[HSE06 hybrid DFT] •As≡Ga3 center near the interface of HfO2 on GaAs(110), 1.1 Å into the GaAs from interface 2, lower (110) face of GaAs against HfO2 (remark: one site in one model): net magnetic moment (spin only) in charge state +1 = 0.00 Bohr magnetons, shortest bond length of the As atom, to O, charge state +1 = 1.988 Å, net atomic charge on the As atom from IAO population analysis, charge state +1 = 0.28 e
[r²SCAN+rVV10] t-Hf0.5Zr0.5O2:Gd (P42/nmc) with 6.25% Gd on the cation sublattice and 1.56% charge-compensating V_O on the O sublattice, in-plane lattice fixed to the polar phase's (001) plane at -3% biaxial strain, most stable orientation of this phase, one Hf15Zr15Gd2O63 special quasirandom structure (remark: not checked against measurements): shortest pseudocubic lattice parameter = 4.906 Å, second-longest pseudocubic lattice parameter = 5.111 Å, longest pseudocubic lattice parameter = 5.228 Å
[rev-vdW-DF2] transition state for diffusion of O into the Si-terminated C54-TiSi2(111) surface, axes a < b < c, the most weakly bound atom of an adsorbed layer of 4.4 O atoms/nm² (3 per cell), with the others left on the surface, between its most stable site up to 2.15 Å deep and that 2.15 to 4.3 Å deep (remark: the clean surface is partly reconstructed): Δz of O from the topmost clean-surface atoms (positive outward) = -3.21 Å, shortest d(O–Si) = 1.70 Å, shortest d(O–Ti) = 1.98 Å, distance from O to its nearest O neighbor in the adlayer = 5.22 Å, q_Bader(O) = -1.48 e
[PBEsol on r²SCAN geometries] added Be atom in a-SiO2, ensemble mean over amorphous models, lowest-energy site in each (remark: not checked against measurements; a learned potential made the glass): E(0/+2) - E_VBM = 2.47 eV
[r²SCAN+rVV10//rev-vdW-DF2] AlRh(111) [Pm-3m, no. 221], outer planes as cut: Al/Rh/Al/Rh at depths of 0.0/0.9/1.7/2.6 Å (remark: not checked against measurements): work function Φ = 4.64 eV
[CCSD(T)//ωB97X-D3(BJ)] gas-phase negative ion formation via e⁻ + MoOF → MoF⁻ + O (remark: not checked against measurements; some of this molecule's thresholds have a large triples correction; a ground state's spin is unsure): thermochemical threshold at 0 K = 5.68 eV
[HSE06 + Boltzmann transport with a constant mean free path] NiSi [Pmmn, no. 59], structure optimized with r2SCAN, axes chosen so that c > b > a (remark: not checked against measurements): transverse orbital magnetoresistance Δρ/ρ at Bλ = 100 T nm (averaged over three axes) = 0.75 %, transverse orbital magnetoresistance Δρ/ρ at Bλ = 1000 T nm (averaged over three axes) = 30 %, orbital contribution to the longitudinal magnetoresistance at Bλ = 100 T nm, averaged over x, y and z = 0.42 %, orbital contribution to the longitudinal magnetoresistance at Bλ = 1000 T nm, averaged over x, y and z = 13 %
[PBE0-D3(BJ)/SMD//B3LYP-D4] OH⁻-mediated Si–Ge bond scission in the SiGe model cluster SiF3-GeH3 in water, microsolvated by 3 extra waters, 1 mol/L etchant, associative route (remark: this method missed its lab check; in ωB97M-V/SMD it lies below a neighboring minimum, so is no barrier from that side): ΔG(TS2, 2 H transfers) vs. separated reactants at 25 °C = 11.2 kJ mol⁻¹, G_rel (TS5, H transfer, 25 °C, zero at separated reactants) = -38.2 kJ mol⁻¹
[HSE06 on r²SCAN geometries] a-In-Zn-O (cation ratio In:Zn = 1:3), Zn atom (bonded to 4 O at 1.90 to 2.06 Å), pristine, quenched model 1 (remark: such values missed their lab check; a learned potential made the glass): QCC C_Q for Zn-67 = 27.0 MHz
[PBE0-D3(BJ) on r²SCAN+rVV10 geometries] amorphous HfSiO4, reaction Si-O + H2O → Si-OH + H-O of one molecule with one Si-O bond, at one 1.59 Å bond picked for a low transition state, with the attacked Si bonded to 4 O, and the leaving O to 1 Si and 1 Hf at an angle of 117° to the bond (remark: a learned potential made the glass; the attacked bond doesn't fully break): theoretical Eg (Γ point, TS) = 6.86 eV, theoretical cell bandgap at the Γ point after the reaction = 6.78 eV
[r2SCAN meta-GGA] GaN [P63mc, no. 186], wurtzite-type, uniaxial tension along [2-1-10] superimposed on a constant 4 GPa hydrostatic pressure, other stresses relaxed, stress and strain excluding the hydrostatic preload: transverse strain along [0001] at 15% tensile strain = -2.9 %, transverse strain along [0001] at 17.5% tensile strain = -3.5 %, transverse strain along [0001] at 20% tensile strain = -4.1 %, transverse strain along [0001] at 22.5% tensile strain = -4.7 %, transverse strain along [0001] at 23.8% tensile strain = -5.1 %, transverse strain along [0001] at 25% tensile strain = -5.4 %
[PBEsol (partly with r²SCAN force constants) + T-matrix and Boltzmann transport] cubic AlP, substitutional As on the P site (As_P), neutral defects at 1e20 cm⁻³ (remark: the same calculation in r2SCAN missed its lab check): drop in κ_lat at T = 300 K = 37 %, additional thermal resistivity at 300 K = 7.1 m K/kW